Compound, Space group, Theory, Calculated band gap [eV]
Ba2GdInTe5, Cmc21, HSE06+D3, 1.32